First-principles data

## Na3Sr3P2Sb in #189
DFT (PBEsol) results
volume: 27 Å³ per atom

## LaRhNiZn in #160
DFT (r2SCAN) results
volume: 19 Å³ per atom